{"formula": "α-cristobalite SiO₂(101) surface with 4.9 single silanols/nm²", "case": "etch step (*O)3Si(OCH3) + HF(g) → (*O)3SiF + CH3OH(g) (HF replacing OCH3), 1.63 nm² cell", "xc": "HSE06-D3(BJ)//r²SCAN+rVV10", "remark": "not checked against measurements", "ΔE_ads prior to reaction (< 0 when bound) [eV]": -0.71, "overall reaction energy (isolated reactants to isolated products) [eV]": -0.25, "ΔE (separated reactants → adsorbed products) [eV]": -0.86, "desorption energy of the gas-phase product [eV]": 0.61}
{"formula": "conversion of adsorbed CH₂CH and adsorbed oxygen into adsorbed CH₂C and adsorbed OH on Ru(0001)", "xc": "optB88-vdW//rev-vdW-DF2", "remark": "not checked against measurements", "reaction energy with each species adsorbed separately [eV]": 0.20}
{"formula": "polar orthorhombic (Pca21) HfO2 with Nd on 6.25% of the cation sites and compensating vacancies on 1.56% of the O sites", "case": "(001) film at +2% biaxial strain, one quasi-random Hf30Nd2O63 cell", "xc": "r²SCAN+rVV10", "remark": "not checked against measurements", "cell length a [Å]": 5.363, "cell length b [Å]": 5.141, "unit-cell dimension along the c axis [Å]": 5.025}
{"formula": "Fe(CO)₂ + I channel of gas-phase FeI(CO)₂ dissociation", "xc": "ωB97M-V//ωB97X-D3(BJ)", "remark": "not checked against measurements", "bond strength (BDE, 0 K) [eV]": 3.03}